Computed values

gaseous AuMe3, name: trimethylgold | binary-encounter-Bethe (BEB) theory on G0W0 levels//ωB97X-D3(BJ) (remark: not checked against measurements) | total electron-impact ionization cross section at 70 eV: 17.0 Å² | total electron-impact ionization cross section at 100 eV: 16.5 Å² | total electron-impact ionization cross section at 200 eV: 13.1 Å² | total electron-impact ionization cross section at 500 eV: 7.71 Å² | total electron-impact ionization cross section at 1000 eV: 4.68 Å²
gaseous Ag(OH), name: hydroxosilver | binary-encounter-Bethe (BEB) theory on G0W0 levels//ωB97X-D3(BJ) (remark: not checked against measurements) | total electron-impact ionization cross section at 70 eV: 8.39 Å² | total electron-impact ionization cross section at 100 eV: 8.44 Å² | total electron-impact ionization cross section at 200 eV: 7.19 Å² | total electron-impact ionization cross section at 500 eV: 4.51 Å² | total electron-impact ionization cross section at 1000 eV: 2.81 Å²
gaseous Sc(NHMe)3, name: tris(methylamido)scandium | binary-encounter-Bethe (BEB) theory on Hartree-Fock orbitals with an ωB97M-V threshold (remark: not checked against measurements) | total electron-impact ionization cross section at 70 eV: 19.6 Å² | total electron-impact ionization cross section at 100 eV: 19.1 Å² | total electron-impact ionization cross section at 200 eV: 15.3 Å² | total electron-impact ionization cross section at 500 eV: 9.04 Å² | total electron-impact ionization cross section at 1000 eV: 5.49 Å²
gaseous Hf(OMe)4(py), name: tetramethoxo(pyridine)hafnium | binary-encounter-Bethe (BEB) theory on G0W0 levels//ωB97X-D3(BJ) (remark: not checked against measurements) | total electron-impact ionization cross section at 70 eV: 38.4 Å² | total electron-impact ionization cross section at 100 eV: 37.8 Å² | total electron-impact ionization cross section at 200 eV: 30.6 Å² | total electron-impact ionization cross section at 500 eV: 18.3 Å² | total electron-impact ionization cross section at 1000 eV: 11.2 Å²
gaseous AlFBr, name: bromofluoroaluminium | binary-encounter-Bethe (BEB) theory on G0W0 levels//ωB97X-D3(BJ) (remark: not checked against measurements) | total electron-impact ionization cross section at 70 eV: 8.11 Å² | total electron-impact ionization cross section at 100 eV: 7.74 Å² | total electron-impact ionization cross section at 200 eV: 6.02 Å² | total electron-impact ionization cross section at 500 eV: 3.51 Å² | total electron-impact ionization cross section at 1000 eV: 2.12 Å²
gaseous BiCl2, name: bismuth dichloride | binary-encounter-Bethe (BEB) theory on G0W0 levels//ωB97X-D3(BJ) (remark: not checked against measurements) | total electron-impact ionization cross section at 70 eV: 12.0 Å² | total electron-impact ionization cross section at 100 eV: 11.1 Å² | total electron-impact ionization cross section at 200 eV: 8.24 Å² | total electron-impact ionization cross section at 500 eV: 4.58 Å² | total electron-impact ionization cross section at 1000 eV: 2.71 Å²
gaseous BHI, name: hydridoiodoboron | binary-encounter-Bethe (BEB) theory on G0W0 levels//ωB97X-D3(BJ) (remark: not checked against measurements) | total electron-impact ionization cross section at 70 eV: 7.86 Å² | total electron-impact ionization cross section at 100 eV: 7.20 Å² | total electron-impact ionization cross section at 200 eV: 5.23 Å² | total electron-impact ionization cross section at 500 eV: 2.87 Å² | total electron-impact ionization cross section at 1000 eV: 1.69 Å²
gaseous Al(vinyl), name: vinylaluminium | binary-encounter-Bethe (BEB) theory on G0W0 levels//ωB97X-D3(BJ) (remark: not checked against measurements) | total electron-impact ionization cross section at 70 eV: 9.15 Å² | total electron-impact ionization cross section at 100 eV: 8.48 Å² | total electron-impact ionization cross section at 200 eV: 6.30 Å² | total electron-impact ionization cross section at 500 eV: 3.52 Å² | total electron-impact ionization cross section at 1000 eV: 2.09 Å²
gaseous AlH(OMe), name: hydrido(methoxo)aluminium | binary-encounter-Bethe (BEB) theory on G0W0 levels//ωB97X-D3(BJ) (remark: not checked against measurements) | total electron-impact ionization cross section at 70 eV: 8.58 Å² | total electron-impact ionization cross section at 100 eV: 8.22 Å² | total electron-impact ionization cross section at 200 eV: 6.41 Å² | total electron-impact ionization cross section at 500 eV: 3.72 Å² | total electron-impact ionization cross section at 1000 eV: 2.24 Å²
gaseous MoCl5(SMe2), name: pentachloro(dimethyl sulfide)molybdenum | binary-encounter-Bethe (BEB) theory on G0W0 levels//ωB97X-D3(BJ) (remark: not checked against measurements) | total electron-impact ionization cross section at 70 eV: 33.1 Å² | total electron-impact ionization cross section at 100 eV: 31.6 Å² | total electron-impact ionization cross section at 200 eV: 24.3 Å² | total electron-impact ionization cross section at 500 eV: 13.9 Å² | total electron-impact ionization cross section at 1000 eV: 8.34 Å²
gaseous InH3(NMe3), name: trihydrido(trimethylamine)indium | binary-encounter-Bethe (BEB) theory on G0W0 levels//ωB97X-D3(BJ) (remark: not checked against measurements) | total electron-impact ionization cross section at 70 eV: 17.0 Å² | total electron-impact ionization cross section at 100 eV: 16.5 Å² | total electron-impact ionization cross section at 200 eV: 13.3 Å² | total electron-impact ionization cross section at 500 eV: 7.91 Å² | total electron-impact ionization cross section at 1000 eV: 4.84 Å²
gaseous tBuNHNH2, name: tert-butylhydrazine | binary-encounter-Bethe (BEB) theory on G0W0 levels//ωB97X-D3(BJ) (remark: not checked against measurements) | total electron-impact ionization cross section at 70 eV: 17.2 Å² | total electron-impact ionization cross section at 100 eV: 16.8 Å² | total electron-impact ionization cross section at 200 eV: 13.3 Å² | total electron-impact ionization cross section at 500 eV: 7.82 Å² | total electron-impact ionization cross section at 1000 eV: 4.74 Å²
gaseous MoO2(Me-amd)2, name: bis(N,N'-dimethylacetamidinato)dioxomolybdenum | binary-encounter-Bethe (BEB) theory on G0W0 levels//ωB97X-D3(BJ) (remark: not checked against measurements) | total electron-impact ionization cross section at 70 eV: 39.9 Å² | total electron-impact ionization cross section at 100 eV: 39.2 Å² | total electron-impact ionization cross section at 200 eV: 31.6 Å² | total electron-impact ionization cross section at 500 eV: 18.8 Å² | total electron-impact ionization cross section at 1000 eV: 11.5 Å²
gaseous SeBr2, name: selenium dibromide | binary-encounter-Bethe (BEB) theory on G0W0 levels//ωB97X-D3(BJ) (remark: not checked against measurements) | total electron-impact ionization cross section at 70 eV: 12.9 Å² | total electron-impact ionization cross section at 100 eV: 11.9 Å² | total electron-impact ionization cross section at 200 eV: 8.76 Å² | total electron-impact ionization cross section at 500 eV: 4.84 Å² | total electron-impact ionization cross section at 1000 eV: 2.86 Å²
gaseous SnH2Cl, name: chlorodihydridotin | binary-encounter-Bethe (BEB) theory on G0W0 levels//ωB97X-D3(BJ) (remark: not checked against measurements) | total electron-impact ionization cross section at 70 eV: 8.68 Å² | total electron-impact ionization cross section at 100 eV: 8.01 Å² | total electron-impact ionization cross section at 200 eV: 5.87 Å² | total electron-impact ionization cross section at 500 eV: 3.24 Å² | total electron-impact ionization cross section at 1000 eV: 1.91 Å²
gaseous PtBr3, name: platinum tribromide | binary-encounter-Bethe (BEB) theory on G0W0 levels//ωB97X-D3(BJ) (remark: not checked against measurements) | total electron-impact ionization cross section at 70 eV: 19.0 Å² | total electron-impact ionization cross section at 100 eV: 18.0 Å² | total electron-impact ionization cross section at 200 eV: 13.8 Å² | total electron-impact ionization cross section at 500 eV: 7.93 Å² | total electron-impact ionization cross section at 1000 eV: 4.76 Å²
gaseous BMe2(NEt2), name: (diethylamino)dimethylborane | binary-encounter-Bethe (BEB) theory on G0W0 levels//ωB97X-D3(BJ) (remark: not checked against measurements) | total electron-impact ionization cross section at 70 eV: 22.7 Å² | total electron-impact ionization cross section at 100 eV: 22.0 Å² | total electron-impact ionization cross section at 200 eV: 17.3 Å² | total electron-impact ionization cross section at 500 eV: 10.0 Å² | total electron-impact ionization cross section at 1000 eV: 6.06 Å²
gaseous RuH2Cl, name: chlorodihydridoruthenium | binary-encounter-Bethe (BEB) theory on G0W0 levels//ωB97X-D3(BJ) (remark: not checked against measurements; a species has a lower, rearranged form) | total electron-impact ionization cross section at 70 eV: 11.2 Å² | total electron-impact ionization cross section at 100 eV: 10.8 Å² | total electron-impact ionization cross section at 200 eV: 8.48 Å² | total electron-impact ionization cross section at 500 eV: 4.97 Å² | total electron-impact ionization cross section at 1000 eV: 3.00 Å²
gaseous GeMe3(NSi2H6), name: (disilylamino)trimethylgermane | binary-encounter-Bethe (BEB) theory on G0W0 levels//ωB97X-D3(BJ) (remark: not checked against measurements) | total electron-impact ionization cross section at 70 eV: 24.0 Å² | total electron-impact ionization cross section at 100 eV: 22.8 Å² | total electron-impact ionization cross section at 200 eV: 17.4 Å² | total electron-impact ionization cross section at 500 eV: 9.87 Å² | total electron-impact ionization cross section at 1000 eV: 5.90 Å²
gaseous YCp2H, name: bis(cyclopentadienyl)hydridoyttrium | binary-encounter-Bethe (BEB) theory on Hartree-Fock orbitals with an ωB97M-V threshold (remark: not checked against measurements) | total electron-impact ionization cross section at 70 eV: 26.2 Å² | total electron-impact ionization cross section at 100 eV: 25.3 Å² | total electron-impact ionization cross section at 200 eV: 19.9 Å² | total electron-impact ionization cross section at 500 eV: 11.6 Å² | total electron-impact ionization cross section at 1000 eV: 6.99 Å²
gaseous VCl3(OEt), name: trichloro(ethoxo)vanadium | binary-encounter-Bethe (BEB) theory on G0W0 levels//ωB97X-D3(BJ) (remark: not checked against measurements) | total electron-impact ionization cross section at 70 eV: 20.7 Å² | total electron-impact ionization cross section at 100 eV: 20.3 Å² | total electron-impact ionization cross section at 200 eV: 16.2 Å² | total electron-impact ionization cross section at 500 eV: 9.59 Å² | total electron-impact ionization cross section at 1000 eV: 5.83 Å²